Within DFT-HSE06, Sr on Ti's site in tetragonal PbTiO3 in P4mm is found to have a distance from the Sr atom to its nearest neighbour, O (charge 0) of 2.32 Å, a displacement of the Sr atom from the lattice site (charge 0) of 0.21 Å, a distance from the Sr atom to its nearest neighbour, O (charge -2) of 2.28 Å and a displacement of the Sr atom from the lattice site (charge -2) of 0.22 Å.